First-principles data

compound; symmetry; theory; density of states within about 0.2 eV of the Fermi energy [states/eV per atom]
W2B (tungsten boride); I4/mcm, tetragonal; DFT-PBEsol; 0.574